Simulation summary

We ran r2SCAN+rVV10 on BaAg2TiSe3S (P1) (remark: without LO-TO splitting) and found that its ω<sub>max</sub>(Γ) is 415 cm-1.
We ran r²SCAN on orthorhombic Ca<sub>3</sub>In<sub>2</sub>P<sub>4</sub> (Pnnm) and found that its ΔE<sub>f</sub> is -1.02 eV atom⁻¹.
When tetragonal AgAlSnTe<sub>4</sub> (I-4) (at 600 K) is calculated with r2SCAN+rVV10, the median phonon MFP for thermal transport is 27 nm, the median group velocity v<sub>g</sub> of the heat carriers is 1.5 km/s and the κ-weighted median phonon relaxation time is 17 ps.
When CoSnO3 (R3c) (at 300 K) is calculated with r2SCAN+U, the median phonon MFP for thermal transport is 86 nm, the median group velocity v<sub>g</sub> of the heat carriers is 3.4 km/s and the κ-weighted median phonon relaxation time is 21 ps.